α-cristobalite SiO2(101) with 4.9 single silanols per nm², band of the O-H stretch of hydrogen-bonded OH bonded to Si (one mode per cell) at the reacting site after the step Hf-O-H* + Ti(OMe)4 → Hf-O-Ti(OMe)3* + MeOH (earlier: HfCl4 binds at O-H and loses Cl as HCl, then H2O replaces the grafted group's Cl with OH, releasing HCl (three times)), 1.6 nm² cell by DFT (PBEsol) (remark: such values missed their lab check in r2SCAN+rVV10; the product may have lower forms) => harm. freq. 2863 cm-1